Simulation summary

Task: estimate the DFT (PBE) result for ordered Ba0.5Sr0.5Pt5 in P6/mmm (+1% biaxial strain in the (0001) plane).
Answer: density of states within about 0.4 eV of the Fermi level 0.759 states/eV per atom, energy relative to the unstrained cell 2.564 meV/atom and mean in-plane stress, positive in tension 2.096 GPa

Task: estimate the DFT (PBEsol) result for Sm-type Li.
Answer: density of states within about 0.4 eV of the Fermi level 0.472 states/eV per atom, shear modulus (Hill average) 4.58 GPa, Young's modulus (Hill average) 12.38 GPa, elastic constant C11 20.30 GPa, elastic constant C12 14.41 GPa and elastic constant C13 6.27 GPa
In experiments on Li (bcc, Im-3m), the shear modulus is 4.3 GPa and the Young's modulus is 11.7 GPa.